compound	symmetry	system	functional	remark	result
Ni at the Σ5 (001) twist grain boundary in fcc Rh	-	one solute atom per 0.72 nm²	PBEsol	only its sign in r2SCAN was checked against measurements	free-surface minus interface segregation energy per solute atom (Rice-Wang, negative = embrittling), with the most stable site on either fracture surface -0.07 eV
a-InGaZnO (In:Ga:Zn = 2:1:2)	-	nearest metal to an H on metal at an O vacancy holding two H (charge 0)	LAK ΔSCF on r²SCAN geometries	not checked against measurements; a learned potential made the glass; some sites include a lasting rearrangement of the glass	average In 3d chemical shift at 4 indium sites from the mean indium binding energy in the defect-free film -0.17 eV; minimum In 3d core-level binding-energy shift over 4 In sites (relative to the In mean in the defect-free film) -0.39 eV; highest indium 3d binding-energy shift among the 4 sites occupied by indium, with that element's mean in the defect-free film taken as zero -0.06 eV; intersite spread in the chemical shift of the In 3d photoelectron binding energy (1σ, restricted to the 4 sites where that atom is In) 0.15 eV
Rh_6 on the (101) surface of α-cristobalite SiO₂ bearing 4.9 F atoms per nm²	-	lowest-lying isomer found, unreacted with the support	r²SCAN+rVV10	this method missed its lab check; an atom lies within the surface; rests on an intact structure that is metastable against reacting with the surface	reaction energy for cluster(N) → cluster(N−1) + isolated adatom, all adsorbed 3.13 eV
gas-phase dissociative electron attachment e⁻ + (SiH2O)3 → H5O3Si3⁻ (SMILES O1[SiH]O[SiH2]O[SiH2]1) + H	-	parent molecule: cyclotrisiloxane	CCSD(T)//ωB97X-D3(BJ)	not checked against measurements	0 K thermochemical limit for the reaction 2.31 eV
BH₃* → BH₂* + H* on acac-precovered Ru(0001) (2.5 acac/nm²)	-	1.59 nm² cell, acac: acetylacetonate	harmonic transition-state theory on rev-vdW-DF2	this method missed its lab check on clean surfaces' barriers	200 °C forward rate constant, log10(k/s⁻¹) 10.0; 300 °C forward rate constant, log10(k/s⁻¹) 10.6; 400 °C forward rate constant, log10(k/s⁻¹) 11.1; log10(k_rev/s⁻¹) at 300 °C, per site at unit coverages 13.1
zinc blende GeSi	-	Se(Ge) center, ordered structure, +2 charge state, electron-phonon scattering neglected	PBEsol (partly with r²SCAN force constants) + T-matrix and Boltzmann transport	the same calculation in r2SCAN missed its lab check on dopants that give free carriers; from a small supercell, whose images affect the defect strongly; the real, disordered material conducts heat much less well	defect concentration at which κ_latt(300 K) is 10% below its defect-free value 3.5e+19 cm^-3; defect concentration at which κ_latt(300 K) is 50% below its defect-free value 4.6e+20 cm^-3
interstitial H in amorphous InGaZnO4 of low density (5.24 g/cm³)	-	168-atom sample no. 5, Fermi level at the conduction band minimum, against ½H2	r2SCAN	a learned potential made the glass; not checked against measurements	formation energy at the most stable site in charge state +1 -1.07 eV; formation energy at the most stable site in charge state -1 (hydride only at charge -1) 0.67 eV; energy of formation at the most favourable site as a hydroxyl group with two neighbouring trapped electrons (charge -1) 0.22 eV
Pt9Cu3B5	P-62m	r2SCAN structure	PBEsol + Boltzmann transport with a constant mean free path	the same calculation in r2SCAN missed its lab check; the mean Hall coefficient's sign depends on the scattering that is assumed; so anisotropic that a polycrystal's value can lie far from the mean	ordinary RH at 295 K (H ∥ a, low-field limit, negative if electron-like) -7.12 ×10⁻¹⁰ m³/C; low-field ordinary Hall coeff. (295 K, B ∥ c, n-type negative) 5.09 ×10⁻¹⁰ m³/C; directionally averaged low-field Hall coefficient R0 at T = 295 K -3.05 ×10⁻¹⁰ m³/C
O dangling bond (backed by one Al) near the interface of amorphous Al₂O₃ on monolayer WSe₂	-	in the amorphous Al₂O₃, 1.0 Å away from interface 2	HSE06+D3(BJ)	one site in one model	total spin magnetisation in charge state +1 0.00 μ_B; closest-neighbor bond length of the O atom, to Se, charge state +1 1.754 Å; intrinsic atomic orbital charge, O atom, q = +1 -0.82 e
otherwise Cl-terminated Si(001)-(2×1)	-	reaction Si(SiH3)4(g) → Si(SiH3)3* + SiH3* (dissociative adsorption) at the two atoms of one dimer (bare Si and bare Si), 2.36 nm² surface cell	HSE06-D3(BJ)//r²SCAN+rVV10	not checked against measurements	reactant adsorption energy (negative if bound) -1.40 eV; reaction energy relative to the separated reactants -2.36 eV
rupture of the silicon–carbon bond of the low-k organosilicate model compound SiF₃-CH₃ by HF in an aqueous medium	-	associative pathway, 4 additional explicit waters, etchant concentration 1 mol/L	PBE0-D3(BJ)/SMD//B3LYP-D4	this method missed its lab check; the change with temperature is unreliable	log10 of the Eyring rate constant per bond (s⁻¹) at 80 °C and 1 M etchant -9.5
reaction Pt(CH2)(CH3)(cod)* → Pt(CH3)(cod)* + CH2* on Si-terminated PtSi(011) (axes b < a < c)	-	cod: 1,5-cyclooctadiene	harmonic transition-state theory on rev-vdW-DF2	this method missed its lab check on barriers	200 °C forward rate constant, log10(k/s⁻¹) 3.0; 300 °C forward rate constant, log10(k/s⁻¹) 4.8; 400 °C forward rate constant, log10(k/s⁻¹) 6.1; log10(k_rev/s⁻¹) at 300 °C, per site at unit coverages 6.6
zirconium tin boride (Zr₅Sn₃B)	P6₃/mcm	r2SCAN lattice parameters and atomic positions	PBEsol + Boltzmann transport with a constant mean free path	not checked against measurements	relative resistivity change in a transverse magnetic field (orbital effect, averaged over three axes, B times mean free path of 100 T nm) 3.6 %; relative resistivity change in a transverse magnetic field (orbital effect, averaged over three axes, B times mean free path of 1000 T nm) 65 %; orbital Δρ/ρ (B ∥ I, three-axis average, Bℓ = 100 T nm) 1.6 %; orbital Δρ/ρ (B ∥ I, three-axis average, Bℓ = 1000 T nm) 20 %
CHCHCHCC* → CHCHCH* + C2* on Ni-terminated δ-Ni₂Si(100) (b < a < c)	-	-	rev-vdW-DF2	-	dTS(C–C) of the breaking bond 2.08 Å; magnitude of the imaginary frequency at the transition state in the rigid-slab approximation 327 cm-1; net Bader charge on the adsorbate in the activated complex -1.93 e; ZPE(TS) − ZPE(reactant state) -0.11 eV
gaseous NtBu	-	name: tert-butylnitrene	binary-encounter-Bethe (BEB) theory on Hartree-Fock orbitals with an ωB97M-V threshold	not checked against measurements	electron-impact ionisation rate coefficient for Maxwellian electrons at kT = 2 eV 1.6e-16 m³/s; electron-impact ionisation rate coefficient for Maxwellian electrons at kT = 3 eV 1.5e-15 m³/s; electron-impact ionisation rate coefficient for Maxwellian electrons at kT = 5 eV 1.2e-14 m³/s; electron-impact ionisation rate coefficient for Maxwellian electrons at kT = 10 eV 7.2e-14 m³/s
alpha-aluminium oxide	R3̄c	Oᵢ center, charge -2, C2 symmetry, atom: the defect's O, with 4 Al and 3 O as neighbours	r2SCAN	-	Einstein frequency along the stiffest axis (all other atoms fixed) 761 cm-1; middle principal Einstein frequency of the atom with the rest of the lattice held fixed 592 cm-1; single-atom vibrational frequency in the softest direction with all other atoms frozen 556 cm-1